{"compound": "IrPt8", "space_group": "I4/mmm, #139", "system": "(100) facet, 8.3 Å film", "method": "vdW-DF-cx", "N(E) within ~0.2 eV of E_F [states/eV per atom]": 1.978}
{"compound": "HfSc5Zn6", "space_group": "Cmmm, #65", "system": "(010) facet, 20.9 Å film", "method": "PBEsol", "N(E) within ~0.2 eV of E_F [states/eV per atom]": 1.057}
{"compound": "Y8Ti", "space_group": "I4/mmm", "system": "(100) surface, 10.4 Å film", "method": "LDA", "N(E) within ~0.2 eV of E_F [states/eV per atom]": 1.958}
{"compound": "N4NbTa2Zr", "space_group": "P-6m2, #187", "system": "(11-20) facet, 6.0 Å film", "method": "HISS", "N(E) within ~0.2 eV of E_F [states/eV per atom]": 0.361}
{"compound": "GeMo3Si5", "space_group": "Imm2, #44", "system": "(010) facet, 14.4 Å film", "method": "r2SCAN", "N(E) within ~0.2 eV of E_F [states/eV per atom]": 0.404}
{"compound": "BiIn5Mg2", "space_group": "Pbam, #55", "system": "(100) facet, 10.2 Å film", "method": "HSE06", "N(E) within ~0.2 eV of E_F [states/eV per atom]": 0.298}
{"compound": "Ba2Zn2Al", "space_group": "C2/m", "system": "(010) surface, 9.9 Å film", "method": "vdW-DF2", "N(E) within ~0.2 eV of E_F [states/eV per atom]": 0.792}
{"compound": "GaOZr3", "space_group": "Cmcm, #63", "method": "r2SCAN", "N(E) within ~0.2 eV of E_F [states/eV per atom]": 0.471}